[LAK] Mg2ZnO3 in I4/mmm, under uniaxial strain of +0.8% in the [100] direction: computed minimum vertical band gap = 4.397 eV